crystal & space group & theory & result \\
\hline
KI$_4$ & P1, triclinic & r2SCAN+rVV10 & mean atoms-in-molecules (AIM) basin volume for K 22.2 Å^3; mean atoms-in-molecules (AIM) basin volume for I 49.7 Å^3 \\
RbPtGe2 & Cmcm & r2SCAN & mean atoms-in-molecules (AIM) basin volume for Rb 27.2 Å^3; mean atoms-in-molecules (AIM) basin volume for Pt 25.2 Å^3; mean atoms-in-molecules (AIM) basin volume for Ge 23.6 Å^3 \\
Na$_3$IO$_4$ & Pmn2$_1$, orthorhombic & r2SCAN & mean atoms-in-molecules (AIM) basin volume for Na 8.3 Å^3; mean atoms-in-molecules (AIM) basin volume for I 16.5 Å^3; mean atoms-in-molecules (AIM) basin volume for O 16.7 Å^3 \\
BaHfH$_6$ & P2/c, monoclinic & r2SCAN & mean atoms-in-molecules (AIM) basin volume for Ba 24.4 Å^3; mean atoms-in-molecules (AIM) basin volume for Hf 12.8 Å^3; mean atoms-in-molecules (AIM) basin volume for H 8.8 Å^3 \\
BaMg$_3$Au$_2$ & P6/mmm, hexagonal & r2SCAN & mean atoms-in-molecules (AIM) basin volume for Ba 28.2 Å^3; mean atoms-in-molecules (AIM) basin volume for Mg 10.7 Å^3; mean atoms-in-molecules (AIM) basin volume for Au 43.1 Å^3 \\